diamond cubic Si (Fd-3m), In on Si's site next to interstitial Fe, charge 0, spin 3/2, about C2v symmetry, nucleus: Si with 4 Si at 2.35 to 2.36 Å, 4.57 Å from the atom with the most spin, mean of 2 alike | HSE | integrated spin magnetization in the atom's Voronoi volume: 0.004 electrons | PAW-sphere s spin population of the atom: 0.001 electrons | spin-up minus spin-down p occupation in the atom's PAW sphere: 0.003 electrons